Calculated properties

Crystal, Space group, System, experiment, Method, Remark, Result
In2SnGeBi2, No. 6, -, -, DFT (PBEsol), -, mass density 8.802 g/cc; mean distance to the closest neighbouring atom 3.141 angstrom; mean interatomic distance between tin and its 12 nearest neighbouring atoms 3.313 angstrom; mean interatomic distance between germanium and its 12 nearest neighbouring atoms 3.313 angstrom
KAuC2, No. 131, -, -, HSE06 hybrid DFT, -, mass density 4.140 g/cc; mean distance to the closest neighbouring atom 1.932 angstrom; cell length a 5.163 angstrom; c lattice constant 7.826 angstrom; average distance from the Au site to its 2 nearest neighbors 1.965 angstrom
Ba2Zn, No. 38, -, -, r2SCAN meta-GGA, -, mass density 4.020 g/cc; mean distance to the closest neighbouring atom 3.421 angstrom; cell length a 5.497 angstrom; unit-cell edge length b 4.244 angstrom; c lattice constant 12.04 angstrom; average distance from the Zn site to its 7 nearest neighbors 3.450 angstrom
Sc2Co5IrB4, Cmmm, -, -, r2SCAN meta-GGA, -, mass density 8.145 g/cc; mean distance to the closest neighbouring atom 2.170 angstrom; cell length a 4.910 angstrom; unit-cell edge length b 8.718 angstrom; c lattice constant 5.906 angstrom; mean interatomic distance between iridium and its 4 nearest neighbouring atoms 2.148 angstrom
LaAuSO2, No. 4, -, -, r2SCAN meta-GGA, -, "mass density 6.516 g/cc; mean distance to the closest neighbouring atom 2.142 angstrom; cell length a 4.051 angstrom; unit-cell edge length b 6.794 angstrom; c lattice constant 7.569 angstrom; ∠(a, c) of the conventional cell 101.9 deg"
YCoNi3Sn, No. 10, -, -, r2SCAN meta-GGA, "doubtful: a missing or small moment may come from starting with too little spin, or none", "mass density 8.219 g/cc; mean distance to the closest neighbouring atom 2.500 angstrom; cell length a 4.986 angstrom; unit-cell edge length b 4.060 angstrom; c lattice constant 5.042 angstrom; ∠(a, c) of the conventional cell 118.8 deg"
Pt2CdGa, No. 123, -, -, r2SCAN meta-GGA, doubtful: two programs disagree under PBEsol, mass density 14.93 g/cc
GaAl5N5Sb, No. 146, -, -, r2SCAN meta-GGA, -, mass density 4.271 g/cc; mean distance to the closest neighbouring atom 1.978 angstrom; cell length a 5.756 angstrom; c lattice constant 16.11 angstrom; average distance from the Sb site to its 4 nearest neighbors 2.451 angstrom
CaLaZnTaO6, No. 8, -, -, DFT (PBEsol), -, "mass density 7.029 g/cc; mean distance to the closest neighbouring atom 2.055 angstrom; cell length a 9.691 angstrom; unit-cell edge length b 5.562 angstrom; c lattice constant 5.581 angstrom; ∠(a, c) of the conventional cell 125.0 deg"
Rb2PdF2I2, No. 25, -, -, r2SCAN meta-GGA, -, mass density 4.299 g/cc; mean distance to the closest neighbouring atom 2.475 angstrom; cell length a 4.158 angstrom; unit-cell edge length b 7.323 angstrom; c lattice constant 7.220 angstrom; average distance between each I atom and its closest neighbour 2.540 angstrom
Nb5VIn2, No. 139, -, -, r2SCAN meta-GGA, -, mass density 8.455 g/cc; mean distance to the closest neighbouring atom 2.829 angstrom; cell length a 4.761 angstrom; c lattice constant 12.91 angstrom; mean interatomic distance between niobium and its 9 nearest neighbouring atoms 2.868 angstrom; mean interatomic distance between vanadium and its 9 nearest neighbouring atoms 2.828 angstrom
Al4NP2As, No. 38, -, -, r2SCAN meta-GGA, -, mass density 2.964 g/cc; mean distance to the closest neighbouring atom 2.155 angstrom; cell length a 3.706 angstrom; unit-cell edge length b 7.466 angstrom; c lattice constant 10.48 angstrom; average first-shell bond length around the Al site 2.234 angstrom
HfCuIn, No. 194, -, -, r2SCAN meta-GGA, -, mass density 10.89 g/cc; mean distance to the closest neighbouring atom 2.745 angstrom; cell length a 4.510 angstrom; c lattice constant 6.180 angstrom; average distance from the Cu site to its 11 nearest neighbors 2.923 angstrom
AsAlNP, No. 17, -, -, r2SCAN meta-GGA, -, mass density 3.696 g/cc; mean distance to the closest neighbouring atom 2.100 angstrom; cell length a 4.725 angstrom; unit-cell edge length b 5.353 angstrom; c lattice constant 5.218 angstrom; average distance from the As site to its 4 nearest neighbors 2.366 angstrom
Na2Ag2SeTe, P-6m2, -, -, r2SCAN meta-GGA, -, mass density 5.358 g/cc; mean distance to the closest neighbouring atom 2.873 angstrom; cell length a 4.643 angstrom; c lattice constant 7.775 angstrom; average distance from the Na site to its 12 nearest neighbors 3.312 angstrom
Ti2Cd, I4/mmm, -, a = 2.865 Å (C11b), r2SCAN meta-GGA, -, mass density 6.344 g/cc; mean distance to the closest neighbouring atom 2.821 angstrom; cell length a 2.840 angstrom; c lattice constant 13.51 angstrom; average distance from the Cd site to its 12 nearest neighbors 3.029 angstrom
BaPdLi2, No. 166, -, -, r2SCAN meta-GGA, -, mass density 4.207 g/cc; mean distance to the closest neighbouring atom 2.807 angstrom; cell length a 4.523 angstrom; c lattice constant 17.22 angstrom; average distance from the Li site to its 10 nearest neighbors 3.020 angstrom
CsBeBr2Cl, No. 36, -, -, r2SCAN meta-GGA, -, mass density 3.431 g/cc; mean distance to the closest neighbouring atom 2.407 angstrom; cell length a 7.600 angstrom; unit-cell edge length b 14.18 angstrom; c lattice constant 6.056 angstrom; average distance between each Cl atom and its closest neighbour 2.056 angstrom
InAl3As2Sb2, No. 6, -, -, r2SCAN meta-GGA, -, "mass density 4.474 g/cc; mean distance to the closest neighbouring atom 2.538 angstrom; cell length a 6.981 angstrom; unit-cell edge length b 4.258 angstrom; c lattice constant 7.356 angstrom; ∠(a, c) of the conventional cell 90.16 deg"
Sc2B3C, No. 44, -, -, r2SCAN meta-GGA, -, mass density 3.934 g/cc; mean distance to the closest neighbouring atom 1.979 angstrom; cell length a 3.030 angstrom; unit-cell edge length b 7.124 angstrom; c lattice constant 5.254 angstrom; average distance from the Sc site to its 12 nearest neighbors 2.497 angstrom
KFeO6Cl, No. 149, -, -, HSE06 hybrid DFT, -, mass density 3.301 g/cc; mean distance to the closest neighbouring atom 1.791 angstrom; cell length a 4.676 angstrom; c lattice constant 6.015 angstrom; average distance from the K site to its 6 nearest neighbors 2.718 angstrom
MoWTe4, No. 187, 1/1 SL, -, r2SCAN+rVV10, -, mass density 8.513 g/cc; mean distance to the closest neighbouring atom 2.722 angstrom; cell length a 3.541 angstrom; c lattice constant 14.20 angstrom; mean interatomic distance between molybdenum and its 6 nearest neighbouring atoms 2.720 angstrom; mean interatomic distance between tungsten and its 6 nearest neighbouring atoms 2.723 angstrom
Mg2Zn3S4Se, Imm2, -, -, r2SCAN meta-GGA, -, mass density 3.505 g/cc; mean distance to the closest neighbouring atom 2.380 angstrom; cell length a 3.916 angstrom; unit-cell edge length b 3.927 angstrom; c lattice constant 27.85 angstrom; average distance from the Mg site to its 4 nearest neighbors 2.461 angstrom
CsSnGaCl6, P312, -, -, r2SCAN meta-GGA, -, mass density 2.826 g/cc; mean distance to the closest neighbouring atom 2.560 angstrom; cell length a 6.938 angstrom; c lattice constant 7.527 angstrom; average distance from the Sn site to its 6 nearest neighbors 2.846 angstrom